Computed values

[r²SCAN] LaYCu2O4 [No. 164]: formation energy = -2.56 eV/atom
[LDA] AgAuZnGeTe4 [No. 82]: formation energy = -0.11 eV/atom
[PET-OMAD-S (machine-learned potential)] ordered CdS0.2Se0.8 [No. 82]: formation energy = -0.58 eV/atom
[SCAN] Cs2SN2 [No. 166]: formation energy = -0.75 eV/atom
[r2SCAN+SOC] LaGa2Ge2 [No. 164]: formation energy = -0.49 eV/atom
[N12] CaYZn4 [No. 216]: formation energy = -0.26 eV/atom
[r2SCAN+D3(BJ)-ATM] Sn3TeSe8 [No. 166]: formation energy = -0.32 eV/atom
[PBEsol] Ag2PbBr4 [No. 12]: formation energy = -0.64 eV/atom
[PBEsol] Pt2Cu2AsPS4 [No. 8]: formation energy = -0.48 eV/atom
[LDA] In6AlP6Sb [No. 160] (remark: doubtful: it includes the strain energy of another functional's geometry): formation energy = -0.21 eV/atom
[SOGGA] aluminum orthoniobate [No. 109]: formation energy = -2.82 eV/atom
[LDA] RuPdZnGa [No. 47] (remark: doubtful: it includes the strain energy of another functional's geometry): formation energy = -0.42 eV/atom
[PBEsol] Sr2Pb [No. 225]: formation energy = -0.52 eV/atom
[SevenNet-l3i5 (machine-learned potential)] Mo2WRu3Ni6 [No. 12]: formation energy = -0.01 eV/atom
[PBEsol] Ni5AlAs [P4/mmm]: formation energy = -0.40 eV/atom
[LAK] Pd2ZnAl [P4/mmm]: formation energy = -0.66 eV/atom